First-principles data

Q: What does r2SCAN meta-GGA give for monoclinic Ca8Zn2Ga [C2/m]?
A: The closest Ca–Zn contact distance is 3.02 Å and the closest Ca–Ga contact distance is 3.18 Å.

Q: What does r²SCAN+U give for monoclinic Ba3Sr5MnTi7O24 [Cm]?
A: The closest Ti–O contact distance is 1.88 Å, the closest Mn–O contact distance is 1.90 Å, the closest Sr–O contact distance is 2.68 Å and the closest Ba–O contact distance is 2.76 Å.

Task: estimate the r2SCAN meta-GGA result for rhombohedral Y4Zn2InAl [R-3m].
Answer: closest Y–Zn contact distance 3.06 Å, closest Y–Al contact distance 3.08 Å and closest Y–In contact distance 3.16 Å

Task: estimate the r2SCAN meta-GGA result for ZrMo2Mn9 [Cm].
Answer: minimum Mn–Mn interatomic distance 2.38 Å, closest Mo–Mn contact distance 2.68 Å and closest Zr–Mn contact distance 2.82 Å

Q: What does r2SCAN meta-GGA give for AgZn6Ga12 [R-3]?
A: The closest Zn–Ga contact distance is 2.58 Å and the closest Ag–Ga contact distance is 2.64 Å.

Task: estimate the r2SCAN meta-GGA result for orthorhombic Ta2V3B6 [Cmmm].
Answer: minimum B–B interatomic distance 1.71 Å, closest V–B contact distance 2.29 Å and closest Ta–B contact distance 2.33 Å

Task: estimate the r2SCAN meta-GGA result for MnRhPtGa [Pmmm].
Answer: closest Mn–Pt contact distance 2.65 Å and closest Rh–Ga contact distance 2.65 Å

Q: What does r2SCAN meta-GGA give for tetragonal NpRu2Si2 [I4/mmm]?
A: The closest Ru–Si contact distance is 2.38 Å and the closest Np–Ru contact distance is 3.19 Å.

Task: estimate the r2SCAN meta-GGA result for orthorhombic Zr7Co2Pt2 [Imm2].
Answer: closest Zr–Co contact distance 2.51 Å and closest Zr–Pt contact distance 2.73 Å

Task: estimate the r2SCAN meta-GGA result for hexagonal V4GeC2Sb [P-6m2].
Answer: closest V–C contact distance 2.04 Å, closest V–Ge contact distance 2.61 Å and closest V–Sb contact distance 2.83 Å

Q: What does r2SCAN meta-GGA give for orthorhombic La4In3Ge [Pmm2]?
A: The closest In–Ge contact distance is 2.84 Å, the minimum In–In interatomic distance is 2.91 Å, the closest La–Ge contact distance is 3.26 Å and the closest La–In contact distance is 3.34 Å.

Task: estimate the r2SCAN meta-GGA result for YNi2Al [Pmmn].
Answer: closest Ni–Al contact distance 2.42 Å and closest Y–Ni contact distance 2.78 Å